Simulation summary

SCAN predicts that SrTiIr in P4/nmm has a N(E) within ~0.2 eV of E_F of 1.022 states/eV per atom.
vdW-DF-cx gives Fe5NiGa2 in I4/mmm (-3% biaxial strain in the (100) plane) a N(E) within ~0.2 eV of E_F of 0.751 states/eV per atom, an electron spin polarization in an energy window around E_F of -37.94 % and a maximum spin magnetic moment on a single atom of 2.353 μ_B.
DFT-HSE06 predicts that MoNi2 in P6/mmm has a N(E) within ~0.2 eV of E_F of 0.577 states/eV per atom, an average Fermi velocity of 6.006 10⁵ m/s, a G_Hill of 98.46 GPa, a polycrystalline Young's modulus (Hill) of 262.6 GPa, an elastic stiffness coefficient c11 of 428.4 GPa and an elastic stiffness coefficient c12 of 218.5 GPa.
DFT-PBEsol predicts that Sr2CuAuO4 in P4/mmm has a N(E) within ~0.2 eV of E_F of 0.819 states/eV per atom, an electron spin polarization in an energy window around E_F of -14.42 %, a G_Hill of 33.29 GPa, a polycrystalline Young's modulus (Hill) of 88.67 GPa, an elastic stiffness coefficient c11 of 181.6 GPa and an elastic stiffness coefficient c12 of 41.90 GPa.